Simulation summary

Crystal; Symmetry; System; Theory; Remark; Fermi contact hyperfine parameter a of ¹¹⁵In [MHz]; Axial component of the ¹¹⁵In hyperfine tensor, (A∥ − a_iso)/2 [MHz]
bixbyite In2O3; Ia-3; Zn on In's site next to interstitial H, charge +1, spin 1/2, on the In site with 6 O at a mean 2.19 Å, about C1 symmetry, nucleus: In with 6 O at 2.14 to 2.21 Å, 2.16 Å from the atom with the most spin; DD-PBE0 on HSE06 geometries; the isotropic part lacks core polarization; -121; -3.31